Formula & Symmetry & System & Functional & Result & observed \\
\hline
Bi$_2$Nb$_4$Ni & I4/mcm, no. 140 & - & r2SCAN & D$_{calc}$ 10.12 g/cm^3; energy above the lowest-energy combination of other phases 28 meV atom⁻¹; cohesion energy 5.07 eV atom⁻¹; D(E$_F$) 0.88 per eV per atom & - \\
Cd$_2$Se$_3$Zn & Cmc2$_1$, no. 36 & - & r2SCAN+rVV10 & D$_{calc}$ 5.56 g/cm^3; energy above the lowest-energy combination of other phases 3 meV atom⁻¹; cohesion energy 2.82 eV atom⁻¹ & - \\
MgTl2SiTe4 & I-42m & - & r2SCAN & D$_{calc}$ 6.22 g/cm^3; energy above the lowest-energy combination of other phases -9 meV atom⁻¹; cohesion energy 2.94 eV atom⁻¹ & - \\
Co$_4$GeMn$_3$ & I4/mmm, no. 139 & - & r2SCAN & D$_{calc}$ 8.55 g/cm^3; energy above the lowest-energy combination of other phases 37 meV atom⁻¹; cohesion energy 4.25 eV atom⁻¹; D(E$_F$) 0.63 per eV per atom & - \\
kappa-CoHf$_9$Mo$_4$ & - & - & r2SCAN & D$_{calc}$ 12.48 g/cm^3; energy above the lowest-energy combination of other phases -18 meV atom⁻¹; cohesion energy 6.18 eV atom⁻¹; D(E$_F$) 0.87 per eV per atom & - \\
VS & P63/mmc & - & r2SCAN & D$_{calc}$ 4.39 g/cm^3; energy above the lowest-energy combination of other phases -103 meV atom⁻¹; cohesion energy 5.12 eV atom⁻¹ & density 4.89 g/cm³ (hexagonal, theoretical density) \\
AlCoZr$_4$ & P4/mcc, no. 124 & NM calculation & r2SCAN & D$_{calc}$ 6.31 g/cm^3; cohesion energy 5.41 eV atom⁻¹; D(E$_F$) 1.386 per eV per atom & - \\
HfMgSc$_2$ & P4/mmm, no. 123 & - & r2SCAN & D$_{calc}$ 5.20 g/cm^3; energy above the lowest-energy combination of other phases 7 meV atom⁻¹; cohesion energy 4.06 eV atom⁻¹; D(E$_F$) 0.87 per eV per atom & - \\